orthorhombic gold antimonide Au3Sb2(010) surface [Pbam], thickness t = 4.2 Å by r²SCAN (remark: doubtful) => work function Φ 4.72 eV
tetragonal Y2Pd2Ga intermetallic [P4/mbm], (100)-oriented surface, thickness t = 11.2 Å by r²SCAN => work function Φ 3.19 eV
tetragonal HfPd2Ag intermetallic [P4/mmm], (110)-oriented surface, thickness t = 12.0 Å by HSE06 => work function Φ 4.39 eV
tetragonal strontium iridium gallium germanide SrIr4Ga2Ge4(001) surface [I-42m], thickness t = 8.9 Å by r2SCAN+SOC => work function Φ 4.74 eV
Ca2Pt2In [C2/c], (100) surface, 14.5 Å film by PBEsol => work function Φ 3.33 eV
orthorhombic MgNiSn2 intermetallic [Cmmm], (100)-oriented surface, thickness t = 6.9 Å by r²SCAN => work function Φ 4.28 eV
tetragonal titanium ruthenium silicide TiRu5Si4(101) surface [P4/mmm], thickness t = 8.6 Å by HISS => work function Φ 4.09 eV
hexagonal chromium nitride CrN(11-20) surface [P63/mmc], thickness t = 4.0 Å by LDA => work function Φ 4.57 eV